Calculated properties

Task: estimate the r2SCAN result for the (110) surface of tetragonal Cu₁₆MgZn₇Ge₈S₃₂ in P-42m (remark: may be polar).
Answer: surface energy 0.58 J/m²

Q: What does r2SCAN+rVV10 give for the (11-26) surface of rhombohedral Ag₄Sn₃Se₈ in R-3m?
A: The surface energy is 0.48 J/m².

Task: estimate the r2SCAN result for the (11-1) surface of triclinic Pb₁₆MnZr₁₅O₄₈ in P1.
Answer: surface energy 1.17 J/m²

Task: estimate the r2SCAN result for the (221) surface of γ′-Ni₃Ga.
Answer: surface energy 2.07 J/m²

Q: What does r2SCAN give for the (110) surface of tetragonal Mo₃P in I-42m?
A: The surface energy is 1.79 J/m².

Task: estimate the r2SCAN result for the (11-20) surface of Ta11VN12 in R32.
Answer: surface energy 3.00 J/m²

Task: estimate the r2SCAN result for the (110) surface of tetragonal Al₂Sn(BO₃)₂F₂ in I4₁/amd.
Answer: surface energy 0.97 J/m²

Q: What does r2SCAN give for the (011) surface of monoclinic La₄Ga₂O₉ in P2₁/c?
A: The surface energy is 0.98 J/m².

Q: What does r2SCAN give for the (001) surface of orthorhombic Hf₃PdN in Cmcm?
A: The surface energy is 2.23 J/m².

Q: What does r2SCAN give for the (010) surface of orthorhombic Cu₂ZnGeSe₂S₂ in Pmn2₁?
A: The surface energy is 0.21 J/m².

Q: What does r2SCAN+rVV10 give for the (102) surface of orthorhombic Ba₃MgTl in Pmc2₁?
A: The surface energy is 0.47 J/m².

Task: estimate the r2SCAN+rVV10 result for the (01-13) surface of trigonal ordered Ga₀.₅Al₀.₅N in P3m1.
Answer: surface energy 2.94 J/m²

Q: What does r2SCAN give for the (321) surface of tetragonal Ti₂Si in I4/mcm?
A: The surface energy is 2.52 J/m².

Q: What does r2SCAN give for the (01-12) surface of rhombohedral NbNi in R-3m?
A: The surface energy is 2.59 J/m².

Task: estimate the r2SCAN result for the (111) surface of orthorhombic ThFe₂SiC in Cmcm.
Answer: surface energy 2.09 J/m²

Task: estimate the r2SCAN+rVV10 result for the (151) surface of orthorhombic ScIn₂ in Cmmm.
Answer: surface energy 1.16 J/m²

Task: estimate the r2SCAN+rVV10 result for the (14-50) surface of rhombohedral PdAl in R-3.
Answer: surface energy 1.91 J/m²

Task: estimate the r2SCAN result for the (21-31) surface of hexagonal BaFe₂Al₉ in P6/mmm.
Answer: surface energy 1.33 J/m²

Task: estimate the r2SCAN result for the (10-14) surface of Mg2Zn7 in R-3m (remark: perhaps lowered by a distortion).
Answer: surface energy 0.91 J/m²

Task: estimate the r2SCAN+rVV10 result for the (100) surface of La2Sc2O in P4/mmm.
Answer: surface energy 0.86 J/m²

Task: estimate the r2SCAN+rVV10 result for the (211) surface of AcAlO3 in Pm-3m.
Answer: surface energy 1.83 J/m²

Q: What does r2SCAN give for the (111) surface of monoclinic Ba₃Bi₂(PO₄)₄ in C2/c?
A: The surface energy is 0.57 J/m².

Task: estimate the r2SCAN result for the (113) surface of tetragonal Pt₆ZnIn in P4/mmm.
Answer: surface energy 1.57 J/m²

Q: What does r2SCAN give for the (107) surface of tetragonal Gd₂Zn in I4/mmm?
A: The surface energy is 1.03 J/m².